Simulation summary

When AgAuO4Pd in No. 74 is calculated with r2SCAN meta-GGA, the conduction-band effective mass along b is 1.9 m_0, the m_e*[100] is 5.2 m_0 and the m_e*[001] is 9.5 m_0.
We ran r2SCAN+U on Ba3FeO5 in No. 62 and found that its bulk modulus B_0 is 66 GPa.
We ran r2SCAN+rVV10 on AmCeSe3 in No. 63 (remark: Four compounds that might be among its lowest competing phases went uncalculated, so the energy above the hull may be too low; One structure of this formula that might lie lower, CeAmSe3 (structure by analogy, space group P2_1/m, with 20 atoms in its primitive cell), went uncalculated, so the energy above the hull may be too low) and found that its ΔE_hull is 100 meV per atom.
When Au7Rb4Sn2 in No. 166 is calculated with r2SCAN meta-GGA, the DOS at the Fermi level is 0.25 per eV per atom.